Simulation summary

[PET-MAD-S 1.6 (machine-learned potential)] Zn3AgAu12 (space group P4/mmm), Au_i^×, 32-atom cell, from the pure elements: defect formation energy = 2.24 eV